{"formula": "Fe4Co3Ni", "sg": "Cmmm", "xc": "PBEsol", "density of electronic states g(E) within roughly 0.2 eV on either side of the Fermi level [states/eV per atom]": 1.018, "spin polarization P close to the Fermi level [%]": -72.44, "maximum atom-resolved spin moment [μB]": 2.681}
{"formula": "AuIn4", "sg": "Ccce", "case": "+4.5% shear, axes [001] and [010]", "xc": "PW91", "density of electronic states g(E) within roughly 0.2 eV on either side of the Fermi level [states/eV per atom]": 0.391}
{"formula": "CuGaSe2", "sg": "P4/mmm", "xc": "PBEsol", "density of electronic states g(E) within roughly 0.2 eV on either side of the Fermi level [states/eV per atom]": 0.385, "average band velocity magnitude at EF [10⁵ m/s]": 7.848}
{"formula": "Cu5AuSn2", "sg": "Amm2", "case": "+0.5% biaxial strain in the (010) plane", "xc": "PBEsol", "density of electronic states g(E) within roughly 0.2 eV on either side of the Fermi level [states/eV per atom]": 0.259}